formula, system, functional, remark, result
clean ruthenium (0001) surface, "reaction AlMe3 → C3H8Al* + H* (by C-H scission; AlMe3 = trimethylaluminium) at a full inhibitor layer of butanethiol (bound by BuSH → C4H9S* + ½ H2; 5.7 per nm²), less one molecule per cell,, A = 1.57 nm², P = 10 Pa", transition-state theory on optB88-vdW//r²SCAN+rVV10, "not checked against measurements; assumes that the H is carried off; from a constrained structure, not a true saddle; other bonds change too; the top may be a constrained point on the way into the layer; with estimated vibrations", "log10 of the net rate per site in s⁻¹, ignoring competing reactions (150 °C) 0.9; log10 of the net rate per site in s⁻¹, ignoring competing reactions (250 °C) 0.5; log10 of the net rate per site in s⁻¹, ignoring competing reactions (350 °C) 0.2"
clean copper (111) surface, "reaction RuO4 → RuO3* + O* at a full inhibitor layer of butanoic acid (bound by nPrCOOH → C4H7O2* + ½ H2; 6.1 per nm²), less one molecule per cell,, A = 1.48 nm², P = 10 Pa", transition-state theory on optB88-vdW//r²SCAN+rVV10, "not checked against measurements; from a constrained structure, not a true saddle; the adsorbed precursor is ionized, so this holds only at about one per cell; the inhibitors move aside, over an unknown barrier; the rate leaves out the wait in a deeper state, so may be far too fast; the top may be a constrained point on the way into the layer; with estimated vibrations", "log10 of the net rate per site in s⁻¹, ignoring competing reactions (150 °C) 4.3; log10 of the net rate per site in s⁻¹, ignoring competing reactions (250 °C) 4.2; log10 of the net rate per site in s⁻¹, ignoring competing reactions (350 °C) 2.5"
non-crystalline HfO₂ with 6.7 surface OH groups per square nanometer, "reaction O-[C4H12NSi]* + HfCp2Me2 → O-Hf(C5H5)2Me* + [C4H12NSi]Me (HfCp2Me2 = bis(cyclopentadienyl)dimethylhafnium) at a full inhibitor layer of bis(dimethylamino)dimethylsilane (bound by SiMe2(NMe2)2 + H* → SiC4H12N* + C2H7N; 1.7 per nm²), less one molecule per cell,, A = 1.19 nm², P = 10 Pa", transition-state theory on optB88-vdW//r²SCAN+rVV10, not checked against measurements; an unconfirmed saddle; one patch of a glass that a learned potential made; other bonds change too; with estimated vibrations, "log10 of the net rate per site in s⁻¹, ignoring competing reactions (150 °C) -22.2; log10 of the net rate per site in s⁻¹, ignoring competing reactions (250 °C) -17.6; log10 of the net rate per site in s⁻¹, ignoring competing reactions (350 °C) -15.2"
non-crystalline Al₂O₃ with 7.2 surface OH groups per square nanometer, "reaction O-[C3H9Si]* + Mo(NtBu)2(NMe2)2 → O-Mo(NtBu)2(NMe2)* + [C3H9Si]NMe2 (Mo(NtBu)2(NMe2)2 = bis(tert-butylimido)bis(dimethylamido)molybdenum) at a full inhibitor layer of (dimethylamino)trimethylsilane (bound by SiMe3(NMe2) + H* → SiC3H9* + C2H7N; 2.7 per nm²), A = 1.11 nm², P = 10 Pa", transition-state theory on rev-vdW-DF2//r²SCAN+rVV10, not checked against measurements; crowded by its periodic images; one patch of a glass that a learned potential made; the slab has a lower form; with estimated vibrations, "log10 of the net rate per site in s⁻¹, ignoring competing reactions (150 °C) -25.2; log10 of the net rate per site in s⁻¹, ignoring competing reactions (250 °C) -21.4; log10 of the net rate per site in s⁻¹, ignoring competing reactions (350 °C) -18.9"
clean tungsten (110) surface, "reaction MoCl5 → MoCl4* + Cl* at a full inhibitor layer of (dimethylamino)dimethyl(octyl)silane (bound by SiMe2(nOct)(NMe2) → SiC11H26N* + CH3*; 1.3 per nm²), less one molecule per cell,, A = 1.48 nm², P = 10 Pa", transition-state theory on rev-vdW-DF2//r²SCAN+rVV10, "not checked against measurements; from a constrained structure, not a true saddle; other bonds change too; the inhibitors move aside, over an unknown barrier; the product can fall back, so it assumes a further step that takes 1 s; with estimated vibrations", "log10 of the net rate per site in s⁻¹, ignoring competing reactions (250 °C) 2.3; log10 of the net rate per site in s⁻¹, ignoring competing reactions (400 °C) 2.0; log10 of the net rate per site in s⁻¹, ignoring competing reactions (550 °C) 1.8"
Si(100)-(2×1):H with one H per dimer atom, "reaction B2H6 → B2H5* + H* (opening one of the surface's Si-Si bonds), A = 1.18 nm², P = 10 Pa", transition-state theory on r²SCAN+rVV10, this method missed its lab check on sticking probabilities; a lower path may exist; with estimated vibrations, "log10 of the net rate per site in s⁻¹, ignoring competing reactions (150 °C) -30.7; log10 of the net rate per site in s⁻¹, ignoring competing reactions (250 °C) -24.4; log10 of the net rate per site in s⁻¹, ignoring competing reactions (350 °C) -20.0; log10 of the net rate per site in s⁻¹, ignoring competing reactions (450 °C) -16.9"
Cu2O(100) with 5.6 bridging OH per nm² (a model of copper's native oxide), "reaction O-H* + HfCp(OMe)3 → O-Hf(OMe)3* + CpH (HfCp(OMe)3 = (cyclopentadienyl)trimethoxohafnium), 1.43 nm² cell, gas at 10 Pa", transition-state theory on optB88-vdW//r²SCAN+rVV10, r2SCAN+rVV10 missed its lab check on sticking probabilities; with estimated vibrations, "log10 of the net rate per site in s⁻¹, ignoring competing reactions (150 °C) 1.1; log10 of the net rate per site in s⁻¹, ignoring competing reactions (250 °C) 0.0; log10 of the net rate per site in s⁻¹, ignoring competing reactions (350 °C) -0.7; log10 of the net rate per site in s⁻¹, ignoring competing reactions (450 °C) -1.1"
non-crystalline InGaZnO₄ with 6.9 surface OH groups per square nanometer, "reaction O-H* + Hf(NMe2)4 → O-Hf(NMe2)3* + HNMe2 (Hf(NMe2)4 = tetrakis(dimethylamido)hafnium) at a full inhibitor layer of (dimethylamino)trimethylsilane (bound by SiMe3(NMe2) + H* → SiC3H9* + C2H7N; 3.4 per nm²), less one molecule per cell,, A = 1.16 nm², P = 10 Pa", transition-state theory on rev-vdW-DF2//r²SCAN+rVV10, not checked against measurements; one patch of a glass that a learned potential made; the slab has a lower form; with estimated vibrations, "log10 of the net rate per site in s⁻¹, ignoring competing reactions (150 °C) -14.0; log10 of the net rate per site in s⁻¹, ignoring competing reactions (250 °C) -12.6; log10 of the net rate per site in s⁻¹, ignoring competing reactions (350 °C) -11.6"
amorphous Si₃N₄ with surface densities of 4.3 NH₂ and 4.3 NH per nm², "reaction Mo(CO)6 → MoC6O6(NH2)* (in which the surface's Si-N bond parts, with what it took from the surface in brackets) at a full inhibitor layer of 2,2,6,6-tetramethyl-3,5-heptanedione (enol) (bound by Hthd + NH2* → C11H19O2* + NH3; 1.7 per nm²), less one molecule per cell,, A = 1.16 nm², P = 10 Pa", transition-state theory on ωB97M-V//r²SCAN+rVV10, "not checked against measurements; its edge-sharing tetrahedra may be unusually reactive; one patch of a glass that a learned potential made; the product can fall back, so it assumes a further step that takes 1 s; the reference layer relaxed to a lower form; the slab has a lower form; with estimated vibrations", "log10 of the net rate per site in s⁻¹, ignoring competing reactions (150 °C) -14.2; log10 of the net rate per site in s⁻¹, ignoring competing reactions (250 °C) -11.6; log10 of the net rate per site in s⁻¹, ignoring competing reactions (350 °C) -10.5"
clean molybdenum (110) surface, "reaction MoCl5 → MoCl4* + Cl* at a full inhibitor layer of acetic acid (bound by AcOH → C2H3O* + O* + ½ H2; 3.9 per nm²), less one molecule per cell,, A = 1.54 nm², P = 10 Pa", transition-state theory on optB88-vdW//r²SCAN+rVV10, "not checked against measurements; an upper limit; its electronic state is in doubt; the inhibitors move aside, over an unknown barrier; with estimated vibrations", "log10 of the net rate per site in s⁻¹, ignoring competing reactions (250 °C) 4.1; log10 of the net rate per site in s⁻¹, ignoring competing reactions (400 °C) 4.1; log10 of the net rate per site in s⁻¹, ignoring competing reactions (550 °C) 4.0"
bare Pt(111), "reaction C5H14NSi* + H2 → SiMe3(NMe2) + H* at a full inhibitor layer of (dimethylamino)trimethylsilane (bound by SiMe3(NMe2) → SiC5H14N* + ½ H2; 1.8 per nm²), 1.67 nm² cell, gas at 10 Pa", transition-state theory on r²SCAN+rVV10, this method missed its lab check on layers' densities and losses; the loss may only thin the layer, "log10 of the net rate per site in s⁻¹, ignoring competing reactions (150 °C) 0.6; log10 of the net rate per site in s⁻¹, ignoring competing reactions (250 °C) 1.5; log10 of the net rate per site in s⁻¹, ignoring competing reactions (350 °C) 1.9; log10 of the net rate per site in s⁻¹, ignoring competing reactions (450 °C) 2.1"
non-crystalline Ta₂O₅ with 4.7 surface OH groups per square nanometer, "reaction O-H* + Ru(acac)2(CO)2 → O-Ru(acac)(CO)2* + Hacac (Ru(acac)2(CO)2 = bis(acetylacetonato)dicarbonylruthenium), A = 1.27 nm², P = 10 Pa", transition-state theory on r²SCAN+rVV10, this method missed its lab check on sticking probabilities; crowded by its periodic images; one patch of a glass that a learned potential made; the saddle may be that of another motion; the slab has a lower form, "log10 of the net rate per site in s⁻¹, ignoring competing reactions (150 °C) -3.2; log10 of the net rate per site in s⁻¹, ignoring competing reactions (250 °C) -1.5; log10 of the net rate per site in s⁻¹, ignoring competing reactions (350 °C) -1.9; log10 of the net rate per site in s⁻¹, ignoring competing reactions (450 °C) -2.1"
amorphous SiO2 with 4.1 OH per nm², "reaction O-[C2H6ClSi]* + Hf(NMe2)4 → O-Hf(NMe2)3* + [C2H6ClSi]NMe2 (Hf(NMe2)4 = tetrakis(dimethylamido)hafnium) at a full inhibitor layer of dichlorodimethylsilane (bound by SiMe2Cl2 + H* → SiC2H6Cl* + HCl; 2.8 per nm²), 1.45 nm² cell, gas at 10 Pa", transition-state theory on HSE06-D3(BJ)//r²SCAN+rVV10, not checked against measurements; an unconfirmed saddle; one patch of a glass that a learned potential made; the slab has a lower form; with estimated vibrations, "log10 of the net rate per site in s⁻¹, ignoring competing reactions (150 °C) -32.0; log10 of the net rate per site in s⁻¹, ignoring competing reactions (250 °C) -26.9; log10 of the net rate per site in s⁻¹, ignoring competing reactions (350 °C) -23.4"
clean TiN(100), "reaction Hf(NMe2)4 → C8H23HfN4* + H* (by C-H scission, on the surface's metal atoms; Hf(NMe2)4 = tetrakis(dimethylamido)hafnium) at a full inhibitor layer of butylphosphonic acid (bound by BuPO3H2 → PC4H10O3* + ½ H2; 5.6 per nm²), A = 1.78 nm², P = 10 Pa", transition-state theory on optB88-vdW//r²SCAN+rVV10, "not checked against measurements; a surface atom is drawn up, over an unknown barrier; from a constrained structure, not a true saddle; its electronic state is in doubt; the final products' energy is unknown; with estimated vibrations", "log10 of the net rate per site in s⁻¹, ignoring competing reactions (150 °C) -112.9; log10 of the net rate per site in s⁻¹, ignoring competing reactions (250 °C) -92.8; log10 of the net rate per site in s⁻¹, ignoring competing reactions (350 °C) -79.1"
amorphous WO3 with 4.1 OH per nm² (a model of tungsten's native oxide), "reaction O-H* + Ru(EtCp)2 → O-Ru(EtCp)* + EtCpH (Ru(EtCp)2 = bis(ethylcyclopentadienyl)ruthenium) at a full inhibitor layer of (dimethylamino)trimethylsilane (bound by SiMe3(NMe2) + H* → SiC3H9* + C2H7N; 2.7 per nm²), 1.46 nm² cell, gas at 10 Pa", transition-state theory on r²SCAN+rVV10, not checked against measurements; a higher saddle may lie on the way; an unconfirmed saddle; one patch of a glass that a learned potential made; with estimated vibrations, "log10 of the net rate per site in s⁻¹, ignoring competing reactions (150 °C) -35.0; log10 of the net rate per site in s⁻¹, ignoring competing reactions (250 °C) -28.5; log10 of the net rate per site in s⁻¹, ignoring competing reactions (350 °C) -24.1"
"hydroxylated (-111) surface of monoclinic ZrO₂, with 4.5 bridging OH groups per nm²", "reaction hexyne → C6H10* (in which its C bonds to the surface's O; hexyne = 3-hexyne), A = 1.33 nm², P = 10 Pa", transition-state theory on HSE06-D3(BJ)//r²SCAN+rVV10, "r2SCAN+rVV10 missed its lab check on sticking probabilities; the product can fall back, so it assumes a further step that takes 1 s; with estimated vibrations", "log10 of the net rate per site in s⁻¹, ignoring competing reactions (150 °C) -6.9; log10 of the net rate per site in s⁻¹, ignoring competing reactions (250 °C) -8.3; log10 of the net rate per site in s⁻¹, ignoring competing reactions (350 °C) -9.4; log10 of the net rate per site in s⁻¹, ignoring competing reactions (450 °C) -10.1"
"clean (010) surface of orthorhombic NiSi (Pnma, b < a and b < c)", "reaction MoOCl4 → MoOCl3* + Cl*, A = 1.13 nm², P = 10 Pa", transition-state theory on optB88-vdW//r²SCAN+rVV10, "r2SCAN+rVV10 missed its lab check on sticking probabilities; a structure isn't fully relaxed; the path was followed in a higher electronic state; the product can fall back, so it assumes a further step that takes 1 s; the slab has a lower form", "log10 of the net rate per site in s⁻¹, ignoring competing reactions (150 °C) 4.2; log10 of the net rate per site in s⁻¹, ignoring competing reactions (250 °C) 4.1; log10 of the net rate per site in s⁻¹, ignoring competing reactions (350 °C) 3.8; log10 of the net rate per site in s⁻¹, ignoring competing reactions (450 °C) 3.4"
clean cobalt (0001) surface, "reaction Hf(NMe2)4 → Hf(NMe2)3* + NMe2* (Hf(NMe2)4 = tetrakis(dimethylamido)hafnium) at a full inhibitor layer of 3-hexyne (bound by hexyne → C6H9* + ½ H2; 3.4 per nm²), A = 1.47 nm², P = 10 Pa", transition-state theory on r²SCAN+rVV10, "not checked against measurements; from a constrained structure, not a true saddle; the final products' energy is unknown; with estimated vibrations", "log10 of the net rate per site in s⁻¹, ignoring competing reactions (150 °C) -39.3; log10 of the net rate per site in s⁻¹, ignoring competing reactions (250 °C) -32.8; log10 of the net rate per site in s⁻¹, ignoring competing reactions (350 °C) -28.4"